Simulation summary

Q: What does DFT-r2SCAN give for Al5As4Sb (I-4) (+2.25% uniaxial strain along [001], other dimensions held)?
A: The hole effective mass (harmonic mean over directions) is 0.260 mₑ, the energy relative to the unstrained structure is 4.117 meV per atom and the σ (uniaxial, tension positive) is 2.429 GPa.

Q: What does optB88-vdW give for Ba₂O₉SrTi₃ (Cm) (remark: doubtful)?
A: The hole effective mass (harmonic mean over directions) is 1.182 mₑ.